Task: estimate the HSE06, on the structure from r2SCAN, of the electrons alone, at long wavelengths result for monoclinic Gd4Al4O11 (space group Pm, No. 6).
Answer: Δn (HSE06) 0.160 and refractive index from the HSE06 hybrid functional 2.198

Q: What does HSE06, on the structure from r2SCAN+rVV10, of the electrons alone, at long wavelengths give for rhombohedral Li3Zr4Pt4In3Sn (space group R3m, No. 160)?
A: The Δn (HSE06) is 0.003 and the refractive index from the HSE06 hybrid functional is 3.995.